Computed values

LDA gives Sn substituting for As in In2Ga2N3As (P3m1) (1 in 4) (remark: doubtful) a N(E) within ~0.4 eV of EF of 0.116 states/eV per atom. PBEsol gives the (010) surface of Nb5Co (Cmmm) (13.3 Å film) a vacuum work function of 4.60 eV. r²SCAN gives Cu-site Ni (Ni(Cu)) in LaCu4Ga intermetallic (F-43m, no. 216) (1-in-16 replacement) a substitution energy of 0.12 eV. HSE06 gives a neutral vacant O site (Va(O)) in fluorite O2Pu (24-atom supercell) (remark: doubtful) a spin polarisation in the vicinity of the Fermi level of 100 %. r²SCAN+rVV10 predicts that Th-site Nb (Nb(Th)) in K2BaThS4 (potassium barium thorium sulfide) (P2/m, no. 10) (1-in-4 replacement) has a net magnetic moment of the simulation cell (spin only) of 1 μ_B and a largest local spin magnetic moment μ_spin of 0.698 μ_B. LDA predicts that a neutral Zr-on-Ti antisite (Zr(Ti)) in ZrTiPt2Si2 (zirconium titanium platinum silicide) (P-4m2, no. 115) (48-atom cell, chemical potentials of the pure elements) (remark: doubtful: it includes the strain energy of another functional's geometry) has a defect formation energy of -0.43 eV. r²SCAN predicts that La-site Ba (Ba(La)) in Ge2LaO8Ta (I-4, no. 82) (1-in-4 replacement) has a lattice parameter along the a axis of 4.898 angstrom, a cell parameter along the c axis of 11.95 angstrom, a mean distance between the dopant and its 8 nearest neighbours of 2.741 angstrom and a volumetric strain based on volume per atom of 5.643 %. PBEsol predicts that Cu-site Ni (Ni(Cu)) in sulvanite-type Cu3Te4V (1-in-12 replacement) (remark: doubtful) has a net magnetic moment of the simulation cell (spin only) of 0.409 μ_B and a largest local spin magnetic moment μ_spin of 0.181 μ_B. PBEsol gives a neutral Ru vacancy (14-fold site) in Ru2CoNi2Al3 (R3m) (32-atom cell) a N(E) within ~0.4 eV of EF of 0.774 states/eV per atom, a spin polarisation in the vicinity of the Fermi level of -36.48 %, a net magnetic moment of the simulation cell (spin only) of 8.845 μ_B and a largest local spin magnetic moment μ_spin of 1.634 μ_B. r²SCAN+D3(BJ)+SOC predicts that ScPt5Zn4 intermetallic (P4/mmm, no. 123) has a N(E) within ~0.2 eV of EF of 0.294 states/eV per atom. SG4 gives a neutral Pt vacancy (5-fold site) in Ca2Pt3PdSi4 (C222) (30-atom cell) a N(E) within ~0.4 eV of EF of 0.445 states/eV per atom. HSE06 gives the (001) surface plane of VAu8 intermetallic (I4/mmm, no. 139) (6.0 Å thin film) (remark: not the ground state; doubtful: it includes the strain energy of another functional's geometry) a surface formation energy of 1.03 J m⁻².